Simulation summary

Calculations on the reaction Ge-Se + H2O → Ge-OH + H-Se of one molecule with one Ge-Se bond in amorphous GeSe2 (at one 2.34 Å bond picked for a low transition state, with the attacked Ge bonded to 4 Se, and the leaving Se to 2 Ge at an angle of 103° to the bond) with r2SCAN+rVV10 (remark: not checked against measurements; a learned potential made the glass) yield a relative energy ΔE of the reactant complex (free gas + empty glass = 0) of 0.00 eV.
With r2SCAN+rVV10, we obtain for the reaction Ge-Se + NH3 → Ge-NH2 + H-Se of one molecule with one Ge-Se bond in amorphous GeSe (at one 2.51 Å bond picked for a low product, with the attacked Ge bonded to 3 Se, and the leaving Se to 2 Ge at an angle of 101° to the bond) (remark: not checked against measurements; a learned potential made the glass) a relative energy ΔE of the reactant complex (free gas + empty glass = 0) of 0.15 eV.
Calculations on the reaction Nb-O + H2S → Nb-SH + H-O of one molecule with one Nb-O bond in amorphous Nb2O5 (at one 1.94 Å bond picked as typical, with the attacked Nb bonded to 7 O, and the leaving O to 2 Nb at an angle of 166° to the bond) with r2SCAN+rVV10 (remark: not checked against measurements; a learned potential made the glass; the search is unsure in glasses with a metal) yield a relative energy ΔE of the reactant complex (free gas + empty glass = 0) of 0.40 eV.
Calculations on the reaction Si-H + H2S → Si-SH + H2 of one molecule with one Si-H bond in a-Si:H with C_H = 10 at.% (simulation cell: H<sub>12</sub>Si<sub>108</sub>) (at one 1.49 Å bond picked as typical, with the attacked Si bonded to 2 H and 2 Si, and the leaving H to 1 Si) with PBE0-D3(BJ) on r2SCAN+rVV10 geometries (remark: not checked against measurements; a learned potential made the glass; some cells of the glass have a lower form) yield a relative energy ΔE of the reactant complex (free gas + empty glass = 0) of -0.01 eV.